Task: estimate the r2SCAN+rVV10 result for the reaction SiHSiH3(g) + H* → SiH2(SiH3)* (insertion in a surface bond) at a surface Si atom on H/Si(001)-(2×1) (surface supercell of 2.36 nm²).
Answer: length of the newly formed Si-Si bond in the product 2.34 Å and interatomic distance of the newly created Si-H bond in the reaction product 1.49 Å